Calculated properties

## BaSr3Zr2O8 (Amm2)
r²SCAN results
remark: doubtful: the cell and its end members may not have kept one structure
mixing energy relative to Sr2ZrO4 and Ba2ZrO4 in the I4/mmm structure: 7.954 meV atom⁻¹